Formula  System  Method  Remark  Isotropic ³¹P hyperfine coupling a [MHz]  Axial ³¹P hyperfine coupling b (A∥ = a + 2b) [MHz]
3C-gallium monophosphide  Hf_Ga, charge -1, spin 1, about C3v symmetry, nucleus: P with 3 Ga at 2.34 Å and 1 Hf at 2.48 Å, 2.48 Å from the atom with the most spin, mean of 3 alike  HSE06  the isotropic part lacks core polarization  -49.1  -0.67